DFT results

PH on the (110) surface of molybdenum by RPBE//rev-vdW-DF2 (remark: the same calculation in rev-vdW-DF2 missed its lab check) → formation energy relative to PH3(g) and H2(g) -1.94 eV
Cl at an interstitial site in low-density amorphous InGaZnO4, ρ = 5.24 g cm⁻³, mean over sites, Fermi level at the conduction band minimum, against ½Cl2 by HSE06 (relaxed in HSE06) (remark: a learned potential made the glass; not checked against measurements) → charged-state formation energy (q = -1) -1.41 eV